Crystal & Case & Functional & Remark & Result \\
\hline
trisilylamine adsorbed on amorphous Si3N4 with 4.3 NH2 and 4.3 NH per nm² & coverage 0.86 × 10¹⁴ cm⁻², molecular state & r2SCAN+rVV10 & not checked against measurements; one small patch, and a learned potential made the glass; the surface is metastable, as it has a lower form & E_ads (negative for stable adsorption) -0.69 eV \\
SiHCl3 on Ir(111) & - & RPBE//rev-vdW-DF2 & the same calculation in rev-vdW-DF2 missed its lab check; some starts fell apart, so it may be short-lived & adsorption energy (negative values indicate binding) 0.41 eV; formation energy taking HCl(g), SiH4(g) and H2(g) as reference states -1.74 eV \\
Nb(NtBu)(NEt2)3 adsorbed on hydroxylated α-Al2O3(0001), with 15.3 bridging OH per nm² & coverage 0.73 × 10¹⁴ cm⁻², molecular state & r2SCAN+rVV10 & not checked against measurements & E_ads (negative for stable adsorption) -1.23 eV \\
Cr(CO)6/Si(100)-p(2×2), clean surface with buckled dimers & coverage 0.85 × 10¹⁴ cm⁻², molecular state & r2SCAN+rVV10 & this method missed its lab check & E_ads (negative for stable adsorption) -0.71 eV \\
CH3OH adsorbed on TiN(100) exposing both N and Ti atoms & - & r2SCAN+rVV10//rev-vdW-DF2 & the same calculation in rev-vdW-DF2 missed its lab check & adsorption energy (negative values indicate binding) -0.84 eV; formation energy taking CH4(g), H2O(g) and H2(g) as reference states 0.44 eV \\
SiMe3F adsorbed on bare anatase TiO2(101) & coverage 0.86 per nm², intact & HSE06-D3//r2SCAN+rVV10 & not checked against measurements; at best metastable, as a reacted form is lower in r2SCAN+rVV10 & E_ads (negative for stable adsorption) -1.00 eV \\
2,2,6,6-tetramethyl-3,5-heptanedione (enol) adsorbed on Si0.5Ge0.5(100)-(2×1), with one H on each dimer atom & coverage 0.41 × 10¹⁴ cm⁻², molecular state & r2SCAN+rVV10 & not checked against measurements; one random arrangement of the alloy; at best metastable, as a reacted form is lower in r2SCAN+rVV10 & E_ads (negative for stable adsorption) -0.52 eV \\
ZrCl4 on Ru(0001) with every fcc hollow filled by H & coverage 0.99 × 10¹⁴ cm⁻², molecular state & vdW-DF2 & not checked against measurements & E_ads (negative for stable adsorption) -0.42 eV \\
BH3(ad) on a Rh(111) slab preloaded with 1.3 acac ligands per nm² & 1.57 nm² cell, acac: acetylacetonate & RPBE//rev-vdW-DF2 & the same calculation in rev-vdW-DF2 missed its lab check on clean surfaces & adsorption energy (negative values indicate binding) -1.98 eV \\
GeH4 adsorbed on hydroxylated monoclinic HfO2(-111), with 2.3 terminal OH and 2.3 bridging OH per nm² & coverage 0.76 per nm², intact & r2SCAN+rVV10 & not checked against measurements & E_ads (negative for stable adsorption) -0.47 eV \\
AlH3(N(CH3)3) adsorbed on Al-terminated RuAl(100) precovered with 16.7 O per nm² & slab cell with a surface area of 1.07 nm² & rev-vdW-DF2 & this method missed its lab check on clean surfaces; the surface itself rearranges; the layer rearranges into a lower form than its reference; an adsorbed state may be short-lived; it may split as it lands; the layer has a lower arrangement that the search missed & adsorption energy (negative values indicate binding) -0.34 eV \\
Mo(N(CH3)2)4 adsorbed on Mo(110) precovered with 9.1 O per nm² & slab cell with a surface area of 1.75 nm² & r2SCAN+rVV10//rev-vdW-DF2 & the same calculation in rev-vdW-DF2 missed its lab check on clean surfaces & adsorption energy (negative values indicate binding) -3.83 eV \\
CH2NH adsorbed on HfN(100) exposing both Hf and N atoms & - & r2SCAN+rVV10//rev-vdW-DF2 & the same calculation in rev-vdW-DF2 missed its lab check & adsorption energy (negative values indicate binding) -2.45 eV; formation energy taking CH4(g), NH3(g) and H2(g) as reference states 0.23 eV \\
SiClF3 adsorbed on tetragonal MoSi2(110) with mixed Mo/Si termination & - & optB88-vdW//rev-vdW-DF2 & the same calculation in rev-vdW-DF2 missed its lab check & adsorption energy (negative values indicate binding) -0.53 eV; formation energy ΔEf with respect to gaseous HF, SiH4, HCl and H2 -5.35 eV \\
Sn(NMe2)4 adsorbed on dried amorphous SiO2, with strained, exposed Si and 1.4 free OH per nm² & coverage 0.69 × 10¹⁴ cm⁻², molecular state & r2SCAN+rVV10 & this method missed its lab check; one small patch, and a learned potential made the glass; the surface is metastable, as it has a lower form & E_ads (negative for stable adsorption) -3.41 eV \\
NiCp2 adsorbed on bare Ge(100), with buckled dimers (p(2×2)) & coverage 0.78 × 10¹⁴ cm⁻², molecular state & rev-vdW-DF2//r2SCAN+rVV10 & the same calculation in r2SCAN+rVV10 missed its lab check; partly dissociated, with a bond stretched by over 18% & E_ads (negative for stable adsorption) -2.02 eV \\
Al(N(CH3)2)(C2H5)2 adsorbed on Al-terminated Al3Ta(110) & - & RPBE//rev-vdW-DF2 & the same calculation in rev-vdW-DF2 missed its lab check; some starts fell apart, so it may be short-lived & adsorption energy (negative values indicate binding) -0.55 eV; formation energy referenced to solid Al and gas-phase CH4, NH3 and H2 4.78 eV \\
SiMe3(NHSiMe3) adsorbed on bare Cu(111) & coverage 0.67 × 10¹⁴ cm⁻², molecular state & vdW-DF2 & the same calculation in r2SCAN+rVV10 missed its lab check & E_ads (negative for stable adsorption) -0.56 eV \\
NH3 adsorbed on GaAs(100)-(2×2), ending in As dimers with one H each & coverage 0.78 per nm², intact & ωB97M-V//r2SCAN+rVV10 & not checked against measurements & E_ads (negative for stable adsorption) -0.38 eV \\
Al(Me-amd)Cl2/Al3Sc(111) (Al/Sc termination) & Me-amd: N,N'-dimethylacetamidinate & rev-vdW-DF2 & this method missed its lab check; a pose with a barely broken bond is lower; some starts fell apart, so it may be short-lived & adsorption energy (negative values indicate binding) -1.46 eV; formation energy with Al(s), CH4(g), NH3(g), HCl(g) and H2(g) as reference species -0.51 eV \\
SiH3Cl surface species on NiSi(010) with Ni and Si in the outermost layer (axis lengths b < a < c) & - & rev-vdW-DF2 & this method missed its lab check; some starts fell apart, so it may be short-lived & adsorption energy (negative values indicate binding) -0.96 eV; formation energy taking SiH4(g), HCl(g) and H2(g) as reference states -1.71 eV \\
RhH(PF3)4 on Si-terminated RhSi(011) in the MnP structure, indexed with b < a < c & - & optB88-vdW//rev-vdW-DF2 & the same calculation in rev-vdW-DF2 missed its lab check & adsorption energy (negative values indicate binding) -0.86 eV; formation energy referenced to solid Rh and gas-phase HF, PH3 and H2 -8.86 eV \\
HI/CoSi2(111), clean surface, Si-Co-Si trilayer termination & coverage 0.91 × 10¹⁴ cm⁻², molecular state & RPBE & not checked against measurements; at best metastable, as a reacted form is lower in r2SCAN+rVV10 & E_ads (negative for stable adsorption) 0.16 eV \\
adsorbed Si2H6 on the Si-terminated (111) surface of C54-phase TiSi2 at a CH3CH(CH3)O precoverage of 4.4 nm⁻² & slab cell with a surface area of 1.36 nm² & rev-vdW-DF2 & this method missed its lab check on clean surfaces; the surface itself rearranges; the layer rearranges into a lower form than its reference; an adsorbed state may be short-lived; the search may have missed a lower arrangement of the layer & adsorption energy (negative values indicate binding) -0.24 eV \\